SnZrS3Se (Imm2, orthorhombic), V_{Sn}^{×}, 24 atoms per supercell, pure elements as reference; PET-MAD-S 1.6 (machine-learned potential); formation energy 3.52 eV
InGaAs2 (R3), neutral In vacancy (site 2 of 2), 32-atom cell, from the pure elements; SevenNet-l3i5 (machine-learned potential); formation energy 1.55 eV
NiLaCa2Ba (P4/mmm, tetragonal), Ca_{La}^{×}, 30 atoms per supercell, pure elements as reference; DFT-r2SCAN; formation energy 0.33 eV
VHf4C5 (I4/mmm, tetragonal), neutral vanadium antisite on the hafnium site (site 1 of 2), 50 atoms per supercell, pure elements as reference; DFT-r2SCAN; formation energy 1.24 eV
Al2AuZr (P4/mmm, tetragonal), V_{Al}^{×}, 32 atoms per supercell, pure elements as reference; DFT-PBEsol; formation energy 2.17 eV
In3Rh7 (P-1, triclinic), V_{Rh}^{×} (site 4 of 4), in the indium-rich limit, using a cell of 30 atoms; PET-OMAD-S (machine-learned potential); formation energy 0.97 eV
Ga4InTe7 (Pmn21, orthorhombic), Ga_{Te}^{×} (site 4 of 4), 24 atoms per supercell, pure elements as reference; SCAN (remark: doubtful: it includes the strain energy of another functional's geometry); formation energy 1.00 eV
Mo3Cr2N5 (P-6m2), neutral C interstitial, 40-atom cell, from the pure elements; DFT-HSE06 (remark: doubtful: it includes the strain energy of another functional's geometry); formation energy 3.09 eV
ZnCd3S3Te (P1, triclinic), V_{Te}^{×} (next to 2 Cd and 2 Zn), 32 atoms per supercell, pure elements as reference; MS0 (remark: doubtful: it includes the strain energy of another functional's geometry); formation energy 2.43 eV
Sn2ZrHfO8 (Pm, monoclinic), V_{O}^{×} (next to 2 Sn and 1 Zr), 24 atoms per supercell, pure elements as reference; DFT-PBEsol; formation energy 3.81 eV
Zn4Mg6Ba (P-6m2, hexagonal), V_{Zn}^{×} (8-fold site), 33 atoms per supercell, pure elements as reference; r²SCAN+D3(BJ) (remark: doubtful: it includes the strain energy of another functional's geometry); formation energy 1.24 eV
SnHfS4 (P-3m1, trigonal), V_{Hf}^{×}, 36 atoms per supercell, pure elements as reference; DFT (LDA) (remark: doubtful: it includes the strain energy of another functional's geometry); formation energy 7.22 eV
Bi2Sc2Sr2S (I4/mmm, tetragonal), V_{S}^{×}, 35 atoms per supercell, pure elements as reference; DFT-PBEsol; formation energy 3.79 eV
TlLiSSe (I212121, orthorhombic), V_{S}^{×}, 32 atoms per supercell, pure elements as reference; DFT-HSE06; formation energy 1.41 eV
Cs2Ag2HfSe4 (C222), neutral Cs vacancy, 36-atom cell, from the pure elements; DFT-r2SCAN; formation energy 3.44 eV
PdO2F2 (P-1), neutral O vacancy (site 1 of 2), 30-atom cell, from the pure elements; DFT-r2SCAN (remark: doubtful: it includes the strain energy of another functional's geometry); formation energy 0.83 eV